formula; space group; case; theory; ΔEf [eV per atom]
Ta6MoW4Ni; Imm2; -; MACE-MPA-0 (machine-learned potential); -0.1
rhombohedral SrCa3Pt2Pd; R-3m; R-3m site ordering, fraction of unlike pairs = 25%; PET-OMat-S (machine-learned potential); -0.7